{"formula": "P-31c Ti3O(10-10) on Immm Nb3B4(001)", "xc": "r²SCAN+rVV10", "ideal work of separation [J/m2]": 3.88, "shortest film–substrate distance [angstrom]": 2.15, "work function of the film minus that of the substrate [eV]": -0.90}
{"formula": "TmTl(111) [Pm-3m]/Ti3AlC2(0001) [P63/mmc] junction", "xc": "r²SCAN+rVV10", "ideal work of separation [J/m2]": 2.84, "shortest film–substrate distance [angstrom]": 2.91, "work function of the film minus that of the substrate [eV]": -0.62}
{"formula": "TiTe2(0001) [P-3m1]/LaN(100) [Fm-3m] junction", "xc": "r²SCAN+rVV10", "remark": "this method failed a lab check: work of separation", "ideal work of separation [J/m2]": 0.68}
{"formula": "Fm-3m Fe3Al(111) on P63/mmc Pr(0001)", "xc": "r²SCAN+rVV10", "ideal work of separation [J/m2]": 2.88, "shortest film–substrate distance [angstrom]": 2.58, "work function of the film minus that of the substrate [eV]": 0.45}
{"formula": "Mo3Al2C(100) [P4132]/Mo2N(001) [I41/amd] junction", "xc": "r²SCAN+rVV10", "ideal work of separation [J/m2]": 4.53, "shortest film–substrate distance [angstrom]": 2.01, "work function of the film minus that of the substrate [eV]": 0.49}
{"formula": "F-43m BP(111)A on F-43m GaN(111)B, fit 4", "xc": "r²SCAN+rVV10", "work of separation W_sep [J/m2]": 4.68, "shortest cross-interface distance d_min [angstrom]": 1.59, "potential step due to the interface dipole [eV]": 1.36}
{"formula": "Pm-3m HoTl(110) on Pnma GeS(001)", "xc": "r²SCAN+rVV10", "remark": "this method failed a lab check: work of separation", "ideal work of separation [J/m2]": 1.40}
{"formula": "P63/mmc Cr2AlC(0001) on Pbam Bi2Al4O9(010)", "xc": "r²SCAN+rVV10", "remark": "this method failed a lab check: work of separation", "ideal work of separation [J/m2]": 2.22}